We ran HSE06 on a neutral Ge monovacancy (site 2 of 3) in orthorhombic ScGe3 (Cmcm) (32-atom cell, Ge-rich) (remark: doubtful: it includes the strain energy of another functional's geometry) and found that its E_f is 1.4 eV.
When a neutral Au monovacancy in tetragonal Nb2Ru2Au (P4/mbm) (30-atom cell, from the pure elements) is calculated with HSE06 (remark: doubtful: it includes the strain energy of another functional's geometry), the E_f is 2.5 eV.
When a neutral La vacancy (site 1 of 5) in La14InSn (P4/mmm) (32-atom cell, from the pure elements) is calculated with r2SCAN, the E_f is 1.4 eV.
When a neutral F interstitial in CaCuO2 (P4/mmm) (32-atom cell, from the pure elements) is calculated with r2SCAN, the E_f is -1.6 eV.